Simulation summary

transition-state theory on rev-vdW-DF2//r2SCAN+rVV10 run on bare TiN(100), reaction [C5H7O2]* + TiCl4 → Cl* + [C5H7O2]TiCl3* at a full inhibitor layer of acetylacetone (enol) (bound by Hacac → C5H7O2* + ½ H2; 3.4 per nm²), less one molecule per cell,, 1.78 nm² cell, gas at 10 Pa (remark: not checked against measurements; from a constrained structure, not a true saddle; the adsorbed precursor is ionized, so this holds only at about one per cell; the top may be a constrained point on the way into the layer; with estimated vibrations) finished: log10[k(250 °C)/s⁻¹] for the adsorbed precursor state reacting = 6.1